Simulation summary

| formula | space group | system | theory | remark | computed direct band gap [eV] | experiment |
|---|---|---|---|---|---|---|
| niobium mononitride(110) surface | #109 | slab thickness = 5.1 Å | DFT (PBE) | - | 0.299 | - |
| ordered InSe0.5S0.5 | #31 | - | DFT (PBEsol) | - | 1.224 | - |
| MgZnTe2 | P3m1 | (11-20) surface, 4.5 Å film | HSE06@PBE | - | 3.515 | - |
| alpha-cristobalite GeO2 | P41212 | (001) surface, 7.3 Å film | HSE06@PBE | - | 3.898 | bulk GeO2 (rutile, P42/mnm): band gap 4.68 eV |
| MgCd2ZnS4(11-20) surface | #156 | slab thickness = 8.0 Å | DFT (PBEsol) | - | 2.232 | - |
| LAO(100) surface | #140 | slab thickness = 8.1 Å | DFT-LDA | - | 3.664 | bulk LaAlO3 (perovskite, R-3c): band gap 5.6 eV |
| wurtzite zinc(II) selenide | - | - | HSE06@PBE | - | 2.422 | band gap 2.8 eV (wurtzite, 0 K, direct) |
| chalcopyrite zinc tin antimonide(110) surface | - | slab thickness = 9.0 Å | HSE06 hybrid DFT | - | 1.136 | bulk ZnSnSb2 (chalcopyrite, I-42d): band gap 0.4 eV (298 K) |
| ordered Ca2Si0.5Ge0.5(101) surface | #123 | slab thickness = 4.1 Å | DFT (PBEsol) | - | 0.716 | - |
| Ga2Al2P3Cl3 | - | thin (100)-oriented layer, ~10 Å thick, indexed on the ordered crystal's axes | HSE06@PBE | - | 2.298 | - |
| Na2LiF3 | P-3m1 | (10-10) surface, 8.2 Å film | PBE+D4 | - | 5.186 | - |
| ordered GaSe0.75S0.25 | #8 | - | revTPSS | - | 1.322 | - |
| TiGe2O6(001) surface | #5 | slab thickness = 11.6 Å | HSEsol | - | 5.344 | - |
| GST124 | #160 | 2D sheet, layer count 2 | r²SCAN+rVV10 | doubtful: the gap is so narrow that the bands may be crossed or inverted | 0.093 | - |
| A-type yttria(0001) surface | - | slab thickness = 11.6 Å | optB88-vdW | - | 4.329 | bulk Y2O3 (Ia-3): band gap 5.6 eV (approximate value) |
| RbLiO | #194 | - | DFT-LDA | - | 2.539 | - |